- (100)-oriented HfF4 surface, reaction Hf(SCH3)* + 3 F* → Hf vacancy + HfF3(SCH3)(g) at a top Hf atom (originally bonded to 6 F), cell area 1.52 nm²: rev-vdW-DF2//r2SCAN+rVV10 (remark: not checked against measurements) energy cost of releasing the etch product from the surface into the gas phase 3.05 eV
- NbNiGe (Pnma), geometry optimized at the r²SCAN level, axis convention b < a < c: HSE06 average Fermi velocity 3.84 ×10⁵ m/s
- polar orthorhombic hafnium(IV) oxide (Pca21), carbon interstitial (C_i): r2SCAN with HSE06 band edges (remark: a lower state may be missing; a charge may not be stable) zero-phonon line energy E_ZPL for capture of a hole by the defect with charge +1 3.08 eV, Franck–Condon shift for hole capture at charge +1 1.49 eV, avg. phonon energy (h⁺ capture at q = +1) 79 meV, S (Huang–Rhys, lower bound) for h⁺ capture at q = +1 18.9, classical nonradiative hole-trapping barrier (defect charge +1 before capture) 0.42 eV, emission bandwidth at 300 K for hole capture by a center of charge +1 0.84 eV
- silicon and cerium co-doped ZrO2, monoclinic P21/c polymorph, 6.25% and 6.25% of cation sites respectively, fully relaxed Zr28Si2Ce2O64 supercell, one special quasi-random structure: PBEsol (remark: not checked against measurements; the monoclinic phase is strongly distorted) calculated band gap (counting any defect levels) 2.14 eV
- first intermediate in the aqueous cleavage of the Ti-N bond of Ti(OH)3-NHTi(OH)3 (a cluster model of the oxidised surface of a nitride of Ti) by NH2OH (by its O), 3 further explicit waters, etchant at 1 mol/L, a path on which the metal first binds the new group; at this point: with the bond whole and a new group other than water on the metal: B3LYP-D4/C-PCM interatomic distance r(Ti-N) for the bond to the departing group 2.127 angstrom
- zinc at the coincidence-lattice interface of copper (111) with the oxygen-terminated (0001) face of α-quartz SiO2, one solute per 0.66 nm² of interface, lattice-matched at 4:1 surface cells with a 0° twist, mismatch strain of 2.8% and 2.8% taken up by SiO2: RPBE (remark: not checked against measurements; an idealized interface, with no sites tried inside the SiO2) solute segregation energy to the lowest-energy site from a substitutional site in bulk Cu (negative if bound) -0.22 eV
- InGaZnO4 in the R3m structure with 25% Si occupancy of the Zn positions (dopant density 3.1×10²¹ cm⁻³), periodically doped crystal, Ga and Zn segregated by layer, neutral dopants, cell held at the pristine r2SCAN size and shape, no spin-orbit interaction: LAK on r2SCAN geometries (remark: not checked against measurements) impurity scattering potential for electrons (rms matrix element times cell volume) at q = 1.12 Å⁻¹ and 2.69 eV from the conduction band edge 16 eV Å³
- gallium monophosphide, chlorine substitutional on phosphorus (Cl_P), net charge +2 e: r2SCAN Cl displacement from the ideal lattice site 0.00 angstrom
- bare W(110), tetrakis(dimethylamido)hafnium adsorbed on a full inhibitor layer of N,N-dimethylaniline (bound by PhNMe2 → C8H10N* + ½ H2; 2.0 per nm²), less one molecule per cell,, 1.48 nm² cell: r2SCAN+rVV10 (remark: not checked against measurements) molecular adsorption energy (negative if bound) -1.27 eV
- bare Mo(110), reaction AlEt3 → AlEt2* + Et* (AlEt3 = triethylaluminium), 1.12 nm² cell: RPBE//r2SCAN+rVV10 (remark: not checked against measurements) reaction energy from the separated reactants to the adsorbed products -1.02 eV
- pristine Co(0001), tetrakis(dimethylamido)hafnium adsorbed on a full inhibitor layer of butanethiol (bound by BuSH → C4H9S* + ½ H2; 6.1 per nm²), less one molecule per cell,, 1.47 nm² supercell, gas pressure 10 Pa: transition-state theory on rev-vdW-DF2//r2SCAN+rVV10 (remark: not checked against measurements; with estimated vibrations) log10 of the equilibrium fractional coverage by the intact molecule at 250 °C, ignoring reactions -11.4
- gaseous YOBr, name: bromooxoyttrium: binary-encounter-Bethe (BEB) theory on Hartree-Fock orbitals with an ωB97M-V threshold (remark: not checked against measurements; Hartree-Fock's electronic state may differ from DFT's) total ionization cross section at an incident electron energy of 10 eV 0.109 Å², total ionization cross section at an incident electron energy of 12 eV 0.950 Å², total ionization cross section at an incident electron energy of 15 eV 2.88 Å², total ionization cross section at an incident electron energy of 20 eV 5.35 Å², total ionization cross section at an incident electron energy of 30 eV 8.10 Å², total ionization cross section at an incident electron energy of 50 eV 10.2 Å²
- *ScI3 + *AlH2 → *AlH2I + *ScI2 on the mixed Al/Sc-terminated Al3Sc(111) surface: harmonic transition-state theory on RPBE//rev-vdW-DF2 log10 of the forward rate constant in s⁻¹ at 200 °C, per site at unit coverages -0.8, log10 of the forward rate constant in s⁻¹ at 300 °C, per site at unit coverages 1.5, log10 of the forward rate constant in s⁻¹ at 400 °C, per site at unit coverages 3.1, lg(k_rev/s⁻¹) at 300 °C, site-normalised, unit coverages 9.9
- hydroxylated monoclinic ZrO2(-111), with 4.5 bridging OH per nm², reaction [C4H9S]* + MoCl5 → Cl* + [C4H9S]MoCl4 at a full inhibitor layer of butanethiol (bound by BuSH + OH* → C4H9S* + H2O; 3.0 per nm²), less one molecule per cell,, 1.33 nm² cell, gas at 10 Pa: transition-state theory on HSE06-D3(BJ)//r2SCAN+rVV10 (remark: not checked against measurements; in the adsorbed product the ligand only bridges to the surface; with estimated vibrations) Arrhenius desorption energy E_des of the gaseous product, T = 400 °C 2.12 eV, log10 of the first-order rate constant for desorption of the gaseous product in s⁻¹ at 400 °C 3.7
- elemental ruthenium (Fm-3m), interstitial hydrogen at an intrinsic stacking fault on the (111) plane, referenced to its energetically preferred bulk position: r2SCAN (VASP) (remark: not checked against measurements) segregation energy at a site with 6 ruthenium neighbours, 0.0 Å from the fault centre 0.299 eV, segregation energy at a site with 6 ruthenium neighbours, 2.2 Å from the fault centre 0.147 eV, segregation energy at a site with 4 ruthenium neighbours, 2.7 Å from the fault centre 0.458 eV, segregation energy at a site with 6 ruthenium neighbours, 4.3 Å from the fault centre 0.018 eV, segregation energy at a site with 4 ruthenium neighbours, 9.2 Å from the fault centre 0.333 eV
- gaseous BCl2(O2CH), name: dichloro(formato)borane: ωB97M-V//ωB97X-D3(BJ) weight of C-centered 2p orbitals in the relaxed anion's excess-electron orbital 52 %, weight of O-centered 2p orbitals in the relaxed anion's excess-electron orbital 30 %, weight of C-centered 2s orbitals in the relaxed anion's excess-electron orbital 6 %, weight of Cl-centered 3p orbitals in the relaxed anion's excess-electron orbital 4 %, r_rms of the extra electron's orbital in the relaxed anion 1.6 angstrom
- a-InGaZnO (In:Ga:Zn = 5:1:3), Zn atom (neighbours O at 1.91, 1.96 and 1.96 Å; nearest metal Ga at 2.84 Å; 1.73 Å from the defect) at an O vacancy (charge +1; the missing O was bonded to 1 In, 1 Ga and 1 Zn; nearest metals Ga at 1.6 Å, Zn at 1.7 Å, In at 2.3 Å, Zn at 3.4 Å and In at 3.5 Å): LAK on r2SCAN geometries (remark: not checked against measurements; a learned potential made the glass; it may ionize in a larger cell; the isotropic part lacks core polarization; this form is never the stable one in HSE06) isotropic ⁶⁷Zn hyperfine coupling constant 113 MHz, principal value of A(⁶⁷Zn) with the smallest magnitude 101 MHz, ⁶⁷Zn hyperfine principal value (intermediate in magnitude) 106 MHz, largest-magnitude principal value of the ⁶⁷Zn hyperfine tensor 132 MHz
- dissociation of [Se(OH)3]⁺ into [SeO(OH)2] and H⁺ in aqueous solution: LC-ωPBE-D3(BJ)/SMD//B3LYP-D4 with no outer waters and a literature proton hydration energy (remark: the same calculation in ωB97M-V/SMD missed its lab check; the method's mean absolute error on like measurements is 4.1 log units) acid dissociation exponent at 25 °C -6.6
- CsAuCl3 (Pm-3m), r2SCAN structure: r2SCAN + Boltzmann transport with a constant relaxation time (remark: this method missed its lab check on Hall coefficients for a constant mean free path; without dispersion, so weakly bound layers or chains may lie too far apart) ordinary low-field Hall coefficient RH at 295 K (negative for electrons) 5.86 ×10⁻¹⁰ m³/C
- amorphous Si3N4 surface with 4.3 NH2 and 4.3 NH groups per nm², F atom (bonded to Si of the surface; F-surface Si 1.65 Å) of reacted XeF2 (split into Xe (with no bond to the surface) and 2 × F (on Si)), adsorbed at a surface density of 0.86 × 10¹⁴ per cm²: HSE06 ΔSCF on r2SCAN+rVV10 geometries (remark: its lab check passed, but had no case like this; one small patch, and a learned potential made the glass; the surface is metastable, as it has a lower form; other products may be lower) F 1s core ionization energy (relative to the vacuum level of the surface with no adsorbate, calibrated using one experimental peak) 689.04 eV
- in-layer S interstitial defect in free-standing ML 1T-PtS2: HSE06 (remark: the same atoms are lower as another defect; such sites, shapes and spins missed their lab check) total spin magnetisation (q = 0) 2 μB, total spin magnetisation (q = -1) 1 μB
- isolated neutral P–Re diatomic system, lowest-lying state found, classical elastic scattering, repulsive part of the interaction, vs. relative kinetic energy: scalar-relativistic ωB97M-V (remark: not checked against measurements) diffusion cross section at 100 eV 3.98 Å², diffusion cross section at 300 eV 2.48 Å², diffusion cross section at 1000 eV 1.31 Å², diffusion cross section at 3000 eV 0.667 Å²
- dissociative ionization of gas-phase FeOCl2 by electron impact to give FeOCl⁺ + Cl + 2e⁻: CCSD(T)//ωB97X-D3(BJ) (remark: not checked against measurements; some of this molecule's thresholds have a large triples correction; spin-contaminated) 0 K thermochemical threshold energy 12.68 eV
- an isolated pair of neutral Ru and Hg atoms, lowest electronic state found, positive if the Hg end is positive: scalar-relativistic r2SCAN dipole moment at a separation of 0.9 Å -0.98 D, dipole moment at a separation of 1 Å -1.19 D, dipole moment at a separation of 1.1 Å -1.87 D, dipole moment at a separation of 1.2 Å -2.11 D, dipole moment at a separation of 1.3 Å -1.29 D, dipole moment at a separation of 1.4 Å -0.70 D
- 7.9 N atoms per nm² between two CsCl-type IrAl(110) crystals, written bottom/top, parallel close-packed rows: PBEsol (remark: the same calculation in r2SCAN missed its lab check; an idealized interface; the parted faces rebuild; a lower structure may exist) work of separation at the weakest cut 2.91 J/m²
- borophosphosilicate glass (BPSG) with 3 B and 2 P atoms per 14 Si atoms (Si28B6P4O75 cell), reaction Si-O + HF → Si-F + H-O of one molecule with one Si-O bond, representative scissile bond of 1.61 Å, attacked Si center 4-fold coordinated by O, departing O 2-fold by Si with a bond angle of 150°: rev-vdW-DF2 on r2SCAN+rVV10 geometries (remark: barely checked against measurements; the glass is a bond-switching model; probably about 0.2 eV too low, to judge by coupled cluster on molecules) reaction barrier measured from the free molecule and the empty glass 1.04 eV, activation energy Ea from the lowest-energy pre-reaction state at the bond 1.42 eV
- pristine Pt(111) surface, reaction RuCp2 → C10H9Ru* + H* (dissociative adsorption), surface supercell of 1.07 nm²: r2SCAN+rVV10 (remark: its electronic state is in doubt; the saddle covers only a later part of the step) transition-state interatomic distance of the H–C bond broken in the reaction 1.93 angstrom, lower bound on the imaginary frequency of the transition state 74 cm^-1
- a-InGaZnO4 at a low density of 5.53 g/cm³, Ga atom (bonded to 4 O at 1.83 to 1.86 Å) (the higher in coupling of 2 such), pristine structure from quench run 4: r2SCAN with semicore states (remark: such values missed their lab check; a learned potential made the glass) gallium-71 quadrupolar coupling C_Q 19.9 MHz
- Lu6MoSb2 (P-62m), r2SCAN-optimized geometry: HSE06 + Boltzmann transport with a constant relaxation time (remark: the same calculation in r2SCAN missed its lab check on Hall coefficients for a constant mean free path; without dispersion, so weakly bound layers or chains may lie too far apart; a component's sign depends on the scattering that is assumed; so anisotropic that a polycrystal's value can lie far from the mean) weak-field ordinary Hall coefficient at 295 K with the magnetic field along the a axis -228 ×10⁻¹⁰ m³/C, weak-field ordinary Hall constant at 295 K for a c-axis field (positive if hole-like) -46.1 ×10⁻¹⁰ m³/C, directionally averaged low-field Hall coefficient R0 at T = 295 K -167 ×10⁻¹⁰ m³/C
- tetragonal (P42/nmc) HfO2 with Gd on 3.12% of the cation sites and F on 1.56% of the anion sites, stress-free, one quasi-random Hf31GdO63F cell: r2SCAN+rVV10 (remark: the cell is held, and may deform if free) mean BEC of Gd 4.04 e, mean BEC of Hf 5.26 e, mean BEC of O -2.62 e, mean BEC of F -1.61 e
- Ge(100)-2×1 with the dangling bond of every dimer atom saturated by one H, etch step (*Ge)2(*GeH)GeF + H2O(g) → (*Ge)2GeF(OH) + *GeH2 (H2O breaking the Ge-Ge dimer bond), in-plane cell area of 1.28 nm²: r2SCAN+rVV10 (remark: so low a frequency is only rough) lower bound on the imaginary frequency of the transition state 113 cm^-1
- amorphous SiO2 with 4.1 OH per nm², bis(cyclopentadienyl)dihydridomolybdenum adsorbed, 1.45 nm² cell: r2SCAN+rVV10 (remark: not checked against measurements; one patch of a glass that a learned potential made; the slab has a lower form) molecular adsorption energy (negative if bound) -1.25 eV